Calculated properties

wz-AlN:Y (25 at.% of cations) with Y in unbroken [0001] columns, σ = 0, Al36Y12N48 supercell
functional: r2SCAN+rVV10
longitudinal acoustic velocity along c (open circuit): 8.96 km/s

polar orthorhombic (Pca21) HfO2 with In on 6.25% of the cation sites and compensating vacancies on 1.56% of the O sites, (001) thin film under 0% epitaxial strain, equal biaxial, one Hf30In2O63 SQS supercell, single-domain, Cartesian 1 along the longest lattice vector of the polar cell, 3 along +P with fluorite as the zero of polarization
functional: r2SCAN+rVV10
remark: not checked against measurements
piezoelectric modulus d33,f of a laterally clamped film along the surface normal: -2.92 pm/V

α-O2Te (P41212, No. 92), substitutional phosphorus on the tellurium site, μi = μi(pure element) for every species
functional: r2SCAN with HSE06 band edges
remark: not checked against measurements
E_form (EF at midgap): -2.53 eV
defect charge state q (EF at midgap): 1 e

amorphous SiO2 surface bearing 4.1 OH groups per nm², reaction O-H* + Hf(NEtMe)4 → O-Hf(NEtMe)3* + HNEtMe (Hf(NEtMe)4 = tetrakis(ethylmethylamido)hafnium) at a full inhibitor layer of bis(dimethylamino)dimethylsilane (bound by SiMe2(NMe2)2 + H* → SiC4H12N* + C2H7N; 2.1 per nm²), 1.45 nm² periodic slab model
functional: r2SCAN+rVV10
remark: not checked against measurements; one patch of a glass that a learned potential made; the slab has a lower form
energy of the adsorbed products relative to the separated reactants: -0.90 eV
net reaction energy with reactants and products at infinite separation: -0.74 eV

thermal Rh ALD on Rh(111) (Rh(Me-amd)(CO)2 + H2O2), doses: 10 Pa for 2 s then 100 Pa for 10 s, with 5 s purges, Me-amd: N,N'-dimethylacetamidinate
functional: a mean-field microkinetic model on r2SCAN+rVV10//rev-vdW-DF2 (worse than guessing on published processes)
remark: this model missed its lab check; depends on steps whose barriers are unknown; the model has no sink for the precursor's carbon, so any that stays limits growth; the slab's lower magnetic state isn't used; self-limited growth, with solid C favoured
net Rh gain per ALD cycle at a substrate temperature of 200 °C: 2.0 atoms/nm²

hydrogen transfer from adsorbed CH3CHCH2 to the N-terminated ε-TaN(10-11) surface to form adsorbed CH3CHCH
functional: rev-vdW-DF2
remark: this method missed its lab check
activation energy from the adsorbed reactant: 0.78 eV
apparent activation energy relative to the gas-phase reactant: -1.31 eV

oxygen vacancy near the a-HfO2/a-InGaZnO4 interface, at a depth of 4.1 Å in amorphous InGaZnO4 from interface 2, with 1 Ga and 3 In nearest neighbors, EF = E_VBM of a-InGaZnO4, relative to molecular O2
functional: hybrid DFT (HSE06)
remark: one site in one model; the defect moves or rebonds away from this site; a nearby site is lower; a lower state of another sort isn't counted; a lower structure may be missing; not checked against measurements
formation energy (q = +2): -2.39 eV

Hf2InPd2 (P4/mbm, No. 127)
functional: DFT (r2SCAN)
remark: not checked against measurements; the lattice has imaginary phonons at 295 K in one or more functionals
PDOS_In-s(EF)/ΣPDOS(EF): 1 %
PDOS_In-p(EF)/ΣPDOS(EF): 11 %

amorphous HfO2 with 6.7 OH per nm², reaction O-[C8H11O2Si]* + Hf(NMe2)4 → O-Hf(NMe2)3* + [C8H11O2Si]NMe2* (Hf(NMe2)4 = tetrakis(dimethylamido)hafnium) at a full inhibitor layer of trimethoxy(phenyl)silane (bound by SiPh(OMe)3 + H* → SiC8H11O2* + CH4O; 2.5 per nm²), less one molecule per cell,, 1.19 nm² cell, gas at 10 Pa
functional: transition-state theory on ωB97M-V//r2SCAN+rVV10
remark: not checked against measurements; an unconfirmed saddle; one patch of a glass that a learned potential made; the reference layer relaxed to a lower form; with estimated vibrations
log10 of the rate constant from the adsorbed state in s⁻¹ at 250 °C: -0.8

short-circuited capacitor of tetragonal P4mm PbTiO3(001) with Ir-terminated IrAl(001) electrodes, monodomain ferroelectric of 17 cation planes with TiO2 terminations, CsCl-type IrAl epitaxially strained to it, atomically sharp interfaces
functional: TASK on r2SCAN+rVV10 geometries
remark: not checked against measurements; the electrode is strained by up to 8.3%; carriers spilled into the film in r2SCAN+rVV10, so barriers and fields reflect a pinned band edge, not the interface
normal component of the electric field within the film (negative if directed against the polarisation): -3.4 MV/cm

Si2V (P6222, No. 180), random distribution of interstitial oxygen, N_defects/N_sites = 3.2/100
functional: DFT (PBEsol)
remark: the interstitials may not be on their most stable site
smallest nearest-neighbour separation between oxygen atoms: 3.50 Å
minimum O–V nearest-neighbor distance: 1.95 Å
minimum O–Si nearest-neighbor distance: 1.75 Å
smallest nearest-neighbour separation between vanadium atoms: 2.65 Å
minimum V–Si nearest-neighbor distance: 2.39 Å
smallest nearest-neighbour separation between silicon atoms: 2.34 Å

gaseous ZnEt(vinyl), name: ethyl(vinyl)zinc
functional: ωB97X-D3(BJ)
shortest distance from the central zinc atom to a ligand carbon atom: 1.934 Å
longest centre–ligand distance r_max(Zn–C): 1.950 Å
C–Zn–C angle: 179 °